r2SCAN+rVV10 gives Pnma YF3(101) on Fm-3m NiSi2(111) (remark: an idealized interface; this method failed its lab check) an inverse interface capacitance 1/C_i (ions relaxed) of 3.4 m²/F and an extra SiO₂-equivalent thickness with electronic and lattice screening of 1.2 angstrom.
r2SCAN+rVV10 with HSE06 band edges gives cubic InSb(110) grown on orthorhombic BeSiN2(010) a band offset VBM(InSb) − VBM(BeSiN2) of 2.38 eV and a band offset CBM(InSb) − CBM(BeSiN2) of -4.04 eV.
r2SCAN+rVV10 with HSE06 band edges gives Pt(111)/La2SiO5(−101) a φ_Bn of 3.82 eV.
r2SCAN+rVV10 with HSE06 band edges predicts that Pt(001)/SrF2(110) has a φ_Bn of 4.88 eV.
HSE06 predicts that cubic CdSe(110) grown on tetragonal CuGaTe2(110) has a band offset VBM(CdSe) − VBM(CuGaTe2) of -1.19 eV.
r2SCAN+rVV10 predicts that orthorhombic Ag3Sn(100) covered by cubic Ag(111) has an ideal work of separation of 2.10 J m-2, a shortest interatomic distance across the interface of 2.89 angstrom and a Φ(Ag) − Φ(Ag3Sn) of -0.27 eV.
r2SCAN+rVV10 with HSE06 band edges predicts that Fm-3m Ag(100) on Pmmn CrSBr(001) (remark: this method failed a lab check: a barrier's change between two metals on one substrate) has a φ_Bn of 0.36 eV and a φ_Bp of 1.37 eV.
r2SCAN+rVV10 gives Pa-3 PdSb2(110) on Fm-3m CaF2(110) a shortest interatomic distance across the interface of 2.48 angstrom and an interface dipole of 1.07 eV.